intermetallic TiNbMo (space group Fmm2) by PBE -> magnetization M 0.00 Bohr magnetons per atom